Calculated properties

compound  case  functional  remark  result
adsorbate-free Co (0001) facet  surface Co atom (bonded to H and 9 Co, and to C of the adsorbate; 0.1 Å above the adsorbate-free surface's top heavy atom) beside reacted Pt(MeCp)Me3 (split into C7H10Pt (on Co) and 2 × CH3 (on Co)), areal coverage of 1.19 per square nanometer  RPBE ΔSCF on r2SCAN+rVV10 geometries  its lab check passed, but had no case like this; other products may be lower; about the mean of a spin-split line  ΔBE(Co 2p3/2) vs. the substrate peak -0.10 eV
clean Si-Co-Si trilayer-terminated CoSi$_{2}$(111)  Co atom (bonded to 7 C, and to Si of the surface) of intact adsorbed CoCp(CO)2, areal coverage of 0.91 per square nanometer  r2SCAN ΔSCF on r2SCAN+rVV10 geometries  its lab check passed, but had no case like this; partly dissociated, with a bond stretched by over 18%; less sure for a transition metal in a compound  ΔBE(Co 2p3/2) vs. the substrate peak 1.08 eV; Co 2p3/2 BE shift from the substrate line (initial-state part only) 1.26 eV; ΔBE_final(Co 2p3/2) vs. substrate peak -0.18 eV
adsorbate-free Rh (111) facet  Co atom (in C6H5CoO; bonded to 6 C, and to 2 Rh of the surface) of the adsorbed product of the step CoCp(CO)2 → Co(C5H5)(CO)* + CO*, areal coverage of 1.01 per square nanometer  PBEsol ΔSCF on r2SCAN+rVV10 geometries  not checked against measurements; the product may have lower forms; less sure for a transition metal in a compound  core-level Co 2p3/2 binding-energy shift (relative to Co bonded to 7 C in gaseous CoCp(CO)2, after adding the adsorbate-free surface's work function) -2.39 eV
bare a-InGaZnO$_{4}$  Co atom (bonded to 7 C, and to Ga of the surface) of intact adsorbed CoCp(CO)2, areal coverage of 0.86 per square nanometer  HSE06 ΔSCF on r2SCAN+rVV10 geometries  not checked against measurements; one small patch, and a learned potential made the glass; a bond of the surface opens; less sure for a transition metal in a compound  core-level Co 2p3/2 binding-energy shift (relative to Co bonded to 7 C in gaseous CoCp(CO)2) 0.20 eV